First-principles data

atomic Cl adsorbed on graphite(0001), coverage 0.77 per nm²
functional: r²SCAN+rVV10
minimum non-bonding separation of adsorbate Cl from surface C: 2.89 angstrom